With r²SCAN with spin-orbit coupling, we obtain for trigonal Ge2As2Te5 (No. 164) an inversion energy by r2SCAN (negative if inverted) of 0.26 eV. Calculations on rhombohedral Sb2Te3 (No. 166) with r²SCAN with spin-orbit coupling yield an inversion energy by r2SCAN (negative if inverted) of -0.36 eV. With r²SCAN with spin-orbit coupling, we obtain for orthorhombic Li5CuSbAs (No. 51) an inversion energy by r2SCAN (negative if inverted) of 1.30 eV. Calculations on tetragonal CsAuHg (No. 129) with r²SCAN with spin-orbit coupling yield an inversion energy by r2SCAN (negative if inverted) of 1.25 eV. Calculations on trigonal SrCa2N2 (No. 164) with r²SCAN with spin-orbit coupling yield an inversion energy by r2SCAN (negative if inverted) of 2.23 eV. With r²SCAN with spin-orbit coupling, we obtain for Sr2GaOsO6 (P4/mmm) (spins: c) an inversion energy by r2SCAN (negative if inverted) of 1.55 eV.